First-principles data

According to r2SCAN+rVV10, AgSbSe2 (space group P4/mmm) has a V/N of 23.2 Å3/atom.
According to r2SCANh, GdCe4Rb7S12 (space group P2/m) (remark: the magnetic order is undecided) has a largest local moment of 7.00 Bohr magnetons, a Js of 0.15 T and an energy by which FM order is favored over the best competing order of 0.0 meV per magnetic atom.
At the r2SCAN, against HSE06's band edges level, a Cu substitutional on Mg in ordered Mg0.5Zn0.5O (space group P4/mmm) shows a donor level below the CBM of 2.53 eV, an acceptor ionisation energy (EA − EV) of 2.64 eV and a depth of the deepest copper defect level of 0.97 eV.
According to HSE, SrSiO4H2 (space group Fdd2) has a minimum direct CB1–CB2 splitting near the CBM (HSE06, up to 5 eV) of 1.39 eV.